First-principles data

We ran ωB97M-V/C-PCM//B3LYP-D4 on the aqueous cleavage of the Si-As bond of SiH2(OH)-AsH2 (a cluster model of arsenic-doped silicon) by F⁻ (explicit solvation by 3 further H2O, 1 mol dm⁻³ etchant, by an associative mechanism) (remark: this method missed its lab check) and found that its free energy of the product complex with respect to the isolated reactants at 25 °C is -41.3 kJ mol⁻¹. When F⁻-induced Si–Si bond scission in the silicon model cluster SiH$_2$F–SiH$_3$ in water (explicit solvation by 3 further H2O, 1 mol dm⁻³ etchant, by an associative mechanism) is calculated with ωB97M-V/SMD//B3LYP-D4 (remark: this method missed its lab check), the free energy of the product complex with respect to the isolated reactants at 25 °C is -108.6 kJ mol⁻¹.